Computed values

| crystal | theory | remark | standard deviation over sites of the lowest single-hop barrier (charge -1, from H on metal to a hydroxyl) [eV] |
|---|---|---|---|
| H_i in a-InGaZnO4 | HISS | a learned potential made the glass; not checked against measurements; only 19 of 64 sites gave a value; in r2SCAN it would probably ionise first at some sites; a larger cell would probably lower r2SCAN's barrier at most sites | 0.47 |